DFT-PBEsol predicts that orthorhombic PtPdRu2Ni2Si3 in Amm2, No. 38 has a calculated band gap of 0.00 eV.

rev-vdW-DF2 predicts that an ultrathin sheet of monoclinic Bi2SbGaTe6 in Cm, No. 8 (1 ML) has a calculated band gap of 0.25 eV.

DFT-PBEsol predicts that the cubic LiMg2Ag (110) surface in Fm-3m, No. 225 (11.8 Å thick film) has a calculated band gap of 0.00 eV.

HSE06@PBE gives an ultrathin sheet of monoclinic LiBiCl4 in C2/m, No. 12 (thickness of 3 layers) a calculated band gap of 3.77 eV.